Calculated properties

Compound, System, Theory, Remark, Reaction energy at infinite separation of the adsorbed species [eV]
the reaction Ru(chd)(CO)3* → Ru(CO)3* + chd* on Ru(10-15), "chd: 1,3-cyclohexadiene", RPBE//rev-vdW-DF2, this method puts whole depositions too far uphill, -1.91